Calculated properties

## H$_{5}$IO$_{6}$ in P2$_{1}$/c
r2SCAN+rVV10 results
formation energy relative to the convex hull: 35 meV per atom
cohesive energy per atom: 3.25 eV per atom
ρ: 3.54 g/cm^3
formation energy with SOC: -0.719 eV per atom
observed: formation enthalpy -762 kJ/mol (monoclinic)

## Zn2OF2 in Ibam
DFT (r2SCAN) results
formation energy relative to the convex hull: 85 meV per atom
cohesive energy per atom: 3.63 eV per atom
ρ: 5.21 g/cm^3

## SrWF5 in C2/c
r2SCAN+U results
formation energy relative to the convex hull: 48 meV per atom
ρ: 4.92 g/cm^3

## PbSnCl$_{4}$ in P2$_{1}$/c
r2SCAN+rVV10 results
formation energy relative to the convex hull: 56 meV per atom
cohesive energy per atom: 3.25 eV per atom
ρ: 4.51 g/cm^3
formation energy with SOC: -1.227 eV per atom